Compound; Case; Method; Remark; log10(k_rev/s⁻¹) with zero-point energy correction at 125 °C; log10(k_rev/s⁻¹) with zero-point energy correction at 400 °C
a Si dangling bond (backed by two O and one Si) near the interface of SiO2 on Si(110); 1.4 Å into the amorphous SiO2 from interface 1, total charge 0, reaction: Si-F + H2O → Si-OH + HF; RPBE + transition-state theory with a kT/h prefactor; "one path at one site in one model; a route with other bond changes is lower; the products have a lower arrangement; not checked against measurements"; 8.3; 10.4
near-interface trivalent silicon (two Si back bonds, one O back bond), HfSiO4 on Si(001); 0.7 Å into the Si from interface 1, the upper (001) face of Si against HfSiO4, total charge 0, reaction: among the atoms of Si• + HCl, a step that breaks O-Hf and O-H and forms Si-H and Si-Cl; LC-ωPBE + transition-state theory with a kT/h prefactor; "one path at one site in one model; a more direct path may be much lower; not checked against measurements"; -5.3; 2.4